Calculations on an O atom (neighbours Ga at 1.88 Å (which has 4 O), Ga at 2.00 Å (3 O), Zn at 2.08 Å (4 O), Zn at 2.30 Å (4 O); 2.47 Å from the defect) at an O vacancy (charge 0; the missing O was bonded to 2 Ga and 2 Zn; nearest metals Ga at 1.5 Å, Zn at 1.8 Å, Zn at 1.9 Å, Ga at 2.4 Å and Zn at 3.5 Å) in amorphous InGaZnO4 (cooled at 3 K/ps) (1 eV broadening, energy scale calibrated to ZnO's measured peak) with r²SCAN with a full core hole (remark: not checked against measurements; a learned potential made the glass) yield an O K-edge peak absorption cross section (single peak) of 1.29 Mb.